Simulation summary

At the the RPA on the rivals' mixture (on r2SCAN's orbitals) level, ordered MgSe0.5S0.5 (space group #115) shows an E_RPA(compound) − E_RPA(competing phases) of 33 meV/atom. According to r2SCAN, Ta2CoAl8 (space group #123) has a density of 6.27 g/cc, a formation energy with respect to competing phases of 128 meV/atom, a cohesion energy of 4.75 eV/atom and a Fermi-level density of states of 0.46 per eV per atom. According to HSE06+D3, LaHI2 (space group #194) has a ΔH_f of -1.51 eV/atom. At the r2SCAN level, the HfGaGe(021) surface (space group #63) shows a work function φ of 4.17 eV.